We ran ωB97M-V/SMD//B3LYP-D4 with no outer waters on aqueous [Cu(NCS)(H2O)5]⁺ (octahedral, doublet, ligand bound by 1 N; ligand, in any protonation state: thiocyanate) and found that its Wiberg bond order from Cu to the ligand's N is 0.29, its lowest Wiberg bond order from Cu to water is 0.07 and its highest Wiberg bond order from Cu to water is 0.17.
We ran ωB97M-V/SMD//B3LYP-D4 with no outer waters on the aqueous [Cu(NO$_2$)(H$_2$O)$_3$] complex (roughly tetrahedral, singlet, ligand bound by 1 N; ligand, in any protonation state: nitrite) and found that its Wiberg bond order from Cu to the ligand's N is 0.31, its lowest Wiberg bond order from Cu to water is 0.04 and its highest Wiberg bond order from Cu to water is 0.11.